DFT results

[PET-OMat-S (machine-learned potential)] AlIn2GaPAs3 (Pm): mixing energy relative to In3GaPAs3 and Al3GaPAs3 in the Pm structure = 6.372 meV per atom
[DFT (r2SCAN)] Al3In3Ga2P2As6 (Pm) (remark: doubtful: it includes the strain energy of another functional's geometry): mixing energy relative to In3GaPAs3 and Al3GaPAs3 in the Pm structure = 9.197 meV per atom